Task: estimate the PBE result for CoPd (P3m1, #156) (remark: doubtful: it includes the strain energy of another functional's geometry).
Answer: E<sub>f</sub> 0.09 eV atom⁻¹

Q: What does r2SCAN give for HfTa (Cmmm)?
A: The electronic DOS in a window of about ±0.4 eV centered on the Fermi energy is 1.495 states/eV per atom.